CaCu2O3 [Pmmn], Pd substituting for Cu, 1 in 16; BEEF-vdW (remark: doubtful: it includes the strain energy of another functional's geometry); energy of substitution 0.5 eV
Sc4PdNi2Zn [R-3m], Ti substituting for Sc (next to 4 Ni, 1 Pd and 3 Zn), 1 in 16; PET-OMat-S (machine-learned potential); energy of substitution 0.4 eV